Calculated properties

[Cu(CHO2)(H2O)5]+ in water, octahedral, doublet, ligand bound by 1 carboxyl O; ligand, in any protonation state: formate by B3LYP-D4/C-PCM with no outer waters → max. harmonic vib. freq. 3843 1/cm
silicon–carbon bond scission by the NH2O⁻ ion in water for SiC or SiCO modeled as the cluster Si(OH)3-CH2SiH3, 3 further explicit waters, etchant at 1 mol/L, associative path by r2SCAN-D4/SMD//B3LYP-D4 (remark: this method missed its lab check; B3LYP-D4 and ωB97M-V disagree, so the saddle may be misplaced) → Δ‡G at 25 °C (greatest increase from the reactants or any preceding local minimum) 126.3 kJ/mol, log10(k_Eyring/s⁻¹) per bond at 25 °C with 1 mol/L etchant -9.3
GaN(0001) with an overlayer of Al2O3, O atom (bonded to 3 Al at 1.75 to 1.97 Å; 2.1 Å from the defect's centre; 3.2 Å into the amorphous Al2O3 from the interface at the Ga face (0001) of GaN) at an O vacancy (charge +2; 3.6 Å into the amorphous Al2O3 from the interface at the Ga face (0001) of GaN) in a stack by r2SCAN ΔSCF on HSE06 geometries (remark: atoms' shifts narrowly missed their lab check; one small model of the interface; the glass has partly ordered; includes a wider rearrangement of the stack) → ΔBE(O 1s) vs. the interior mean of defect-free amorphous Al2O3 0.38 eV
wolfram (W) (Im-3m), in biaxial tension in (111), equal strains in the plane, free along its normal by r²SCAN (remark: not checked against measurements; in r2SCAN an instability sets in before the peak) → ideal biaxial strength (first maximum of the true stress) 52.8 GPa, in-plane equibiaxial strain ΔL/L0 at the stress peak 20 %, ideal strength normalized by the biaxial modulus 0.092
gaseous InFI2, name: fluorodiiodoindium by B2GP-PLYP-D3(BJ)//ωB97X-D3(BJ) (remark: not checked against measurements; probably a little low, as the bonds to iodine come out too short) → VEA 1.22 eV, anion VDE 3.15 eV
Rh/Ru/Rh via interface, fcc Rh(111) on both sides, with 4 atomic planes of hcp Ru(0001), listed from the bottom up, strained by up to 0.4%, close-packed rows parallel, the two leads twinned by r²SCAN (remark: an idealized interface) → interplanar spacing across the interface between Ru and the upper Rh 2.16 Å, d_min(Ru–Rh) at the top Ru/Rh interface 2.66 Å
the gas-phase dissociative electron attachment e⁻ + 1,4-C6H4F2 → C6H3F2 (SMILES Fc1[c]cc(F)cc1) + H⁻, parent molecule: 1,4-difluorobenzene by PBE0-D3(BJ)//ωB97X-D3(BJ) (remark: not checked against measurements) → thermochemical threshold at 0 K 4.19 eV
reaction Ru(Me-amd)2(CO)2* → Ru(Me-amd)2(CO)* + CO* on Ru/Si-terminated CsCl-type RuSi(110), Me-amd: N,N'-dimethylacetamidinate by RPBE//rev-vdW-DF2 (remark: no saddle, as the path falls straight to the products) → apparent activation energy along the proposed path, relative to the reactant in the gas phase 1.62 eV
gas-phase dissociative ionization e⁻ + YMe2(OH) → YMe(OH)⁺ + CH3 + 2 e⁻ by PBE0-D3(BJ)//ωB97X-D3(BJ) (remark: not checked against measurements) → thermochemical threshold at 0 K 8.32 eV
a regular Zn-O bond near the interface of amorphous SiO2 on amorphous InGaZnO4, 0.6 Å into the amorphous SiO2 from interface 1, total charge 0, reaction: Zn-O + HF → Zn-F + H-O by r2SCAN+rVV10 (remark: one path at one site in one model; not checked against measurements) → EIS − E(site⁰) − E(HF, gas) -0.41 eV, ETS − E(site⁰) − E(HF, gas) 0.71 eV, relative energy of the final state (zero: separated neutral site and HF gas molecule) 0.61 eV
gas-phase reaction WF5 + SiH4 → WHF4 + SiH3F by CCSD(T)//PBE0-D3(BJ) (remark: not checked against measurements) → ΔH‡ (298 K), one step, relative to separated reactants 34.4 kJ/mol
gas-phase dissociation SiMe2(iBu) → SiMe(iBu) + CH3 by ωB97M-V//ωB97X-D3(BJ) (remark: not checked against measurements) → BDE(0 K) 2.56 eV